Calculated properties

When InGaSe₂ (Pm, #6) is calculated with PBE+D3(BJ), the CBM effective mass is 0.09 m_e.
When TaAl₁₂ (001) (Im3̄, #204) (d_slab = 11.5 Å) is calculated with DFT (PBEsol) (remark: doubtful: it includes the strain energy of another functional's geometry), the surface energy σ is 1.21 J m⁻².
We ran PET-OMAD-S (machine-learned potential) on distrontium nitride (112̄0) (R3̄m, #166) (d_slab = 5.7 Å) and found that its surface energy σ is 0.52 J m⁻².
When a sheet of NbW2S4Se2 (Cm) (2 layers) is calculated with PBE+D3(BJ), the cleaving energy is 0.65 J m⁻².
We ran SCAN on Ga₂AlAs₃ (112̄0) (P3m1, #156) (d_slab = 10.2 Å) and found that its theoretical energy band gap is 1.04 eV.
When InAl₄GaN₆ (Cm, #8) is calculated with PET-MAD-S 1.6 (machine-learned potential), the average volume per atom is 11.3 Å^3/atom.
When a sheet of InGaSeTe is calculated with rSCAN, the theoretical energy band gap is 1.88 eV.
When In₃PAsSb (P3m1, #156) is calculated with MACE-MPA-0 (machine-learned potential), the lowest optical phonon frequency at Γ (imaginary shown as negative) is 33.22 cm⁻¹.
When Sb substituting for Si in Ge3Si3N8 (P31c) (1 in 6) is calculated with DFT-LDA, the cell spin magnetic moment is 0.945 μ_B and the maximum site-projected spin moment is 0.165 μ_B.
When barium silicide (I4₁/amd, #141) is calculated with RPBE (remark: doubtful: it includes the strain energy of another functional's geometry), the formation energy is -0.27 eV per atom. In experiments on BaSi2 (Pnma), the formation enthalpy is -36.6 kcal/mol (298 K).
When a 2D form of MgZnAsCl (P3m1, #156) (1 monolayer) is calculated with DFT-LDA (remark: doubtful), the electron work function is 3.44 eV.
When Mg incorporated on the Li sublattice (site 2 of 2) in Li₂TaNbO₆ (R3, #146) (1 of 8 replaced) is calculated with MACE-MPA-0 (machine-learned potential), the ΔE_sub is -0.96 eV.
We ran DFT-LDA on a 2D form of GeSb₂S₂Te₂ (R3m, #160) (1 monolayer) and found that its theoretical direct band gap is 0.249 eV.
When Mg₂CdO₃ (101̄0) (P3̄m1, #164) (d_slab = 5.4 Å) is calculated with DFT (PBE), the surface energy σ is 2.01 J m⁻².
We ran DFT (PBEsol) on Fe2Co3Ni3 (Pmmm) (remark: doubtful: the average over energy may be far from the value at the Fermi level itself, and can even change the other way) and found that its electronic density of states near the Fermi level (within about 0.4 eV) is 0.906 states/eV per atom.
When the (101) surface of Zr2Si (I4/mcm) (4.1 Å film) is calculated with DFT (PBEsol), the surface energy σ is 2.15 J m⁻².